First-principles data

Cd4Te3O (P-43m) was studied in HSE06 (remark: doubtful: it includes the strain energy of another functional's geometry), where its energy of mixing from CdTe and CdO in the F-43m structure equals 124.7 meV/atom.
Within LDA, AlV2C MAX phase (#194) (ε_biax = -1% in the (10-10) plane) is found to have a density of states within about 0.2 eV of the Fermi level of 0.554 states/eV per atom.